monoclinic ZrO2 (P21/c, No. 14), complex of a nitrogen-on-oxygen substitution and a silicon-on-zirconium substitution, charge 0, spin 1/2, on the O site with 4 Zr at a mean 2.21 Å, about C1 symmetry, nucleus: Zr with 6 O at 2.03 to 2.26 Å and 1 N at 2.46 Å, 2.46 Å from the atom with the most spin | r2SCAN on HSE06 geometries (remark: this charge is never the stable one; the isotropic part is numerically unsure by about 3 MHz; the isotropic part lacks core polarization; in a test radical the isotropic part was over 25% off the all-electron value) | isotropic ⁹¹Zr HFCC: -3.13 MHz